Calculated properties

TM predicts that the (010) surface of LaAlO3 (C2/c) (9.8 Å film) (remark: doubtful: it includes the strain energy of another functional's geometry) has a surface energy of 1.19 J/m².
r2SCAN-L predicts that Fe2ThGe2 (I4/mmm) has a calculated band gap of 0.00 eV.
PBEsol gives ordered Ba1.5Sr1.5SnO (R-3m) an energy of formation of -1.50 eV per atom.
HSE06 predicts that Bi2Sr3Ba3SbCl3 (Cm) has a bulk modulus of 16 GPa.
MACE-MPA-0 (machine-learned potential) gives AlY3La4O12 (P-1) a transverse speed of sound in a polycrystal of 3.176 km/s and an elastic Debye temperature of 433.4 K.
WC predicts that CuHfSc2 (P4/mmm) has a density of states within about 0.2 eV of the Fermi level of 1.106 states/eV per atom and a mean Fermi velocity of 2.652 10⁵ m/s.
PBEsol predicts that Sc8Te (P-62m) has a volume of 23.4 Å³ per atom.
r2SCAN gives CoAsS (Pmn2_1) a density of states within about 0.4 eV of the Fermi level of 0.082 states/eV per atom.
In experiments on undoped GeS2 (phase not stated), the band gap is 3.4 eV. DD-r2SCANH gives a substitutional selenium impurity at the sulfur site (site 7 of 12) in GeS2 (Pc) (1 in every 24 substituted) a calculated widest gap near the Fermi level of 4.103 eV and a calculated gap between filled and empty levels of 4.103 eV.
SG4 gives the (100) surface of Ca3Ir4Sn4 (I-43m) (8.0 Å film) a density of states within about 0.2 eV of the Fermi level of 0.722 states/eV per atom.
PBEsol gives a neutral iridium vacancy in Al4CuIrRu2 (P4/mmm) (calculated in a cell of 32 atoms) a density of states within about 0.4 eV of the Fermi level of 0.319 states/eV per atom.
HSE12s predicts that the (0 0 1) face of CdNaRbO2 (C2/c) (7.2 Å thin film) has a calculated band gap of 2.69 eV.
HSE12s predicts that a neutral Sc vacancy in SrSc2FeO6 (R-3) (30-atom cell) has a net spin moment of the cell of 9 μB and a largest spin moment on one atom of 3.170 μB.
PBEsol gives a substitutional bromine impurity at the nitrogen site in zincblende InN (1 in every 16 substituted) (remark: doubtful) a net spin moment of the cell of 0.491 μB and a largest spin moment on one atom of 0.017 μB.
r2SCAN+D3(BJ) predicts that a substitutional palladium impurity at the tantalum site (site 2 of 2) in 6R-TaSe2 (1 in every 8 substituted) has a lattice constant a of 3.454 Å, a lattice constant c of 38.28 Å, a mean distance from the doped site to its 6 nearest neighbours of 2.644 Å and a change in volume per atom of 0.443 %.
PBEsol gives the (001) surface of BaSr (Fd-3m) (9.6 Å film) a work function of 2.45 eV.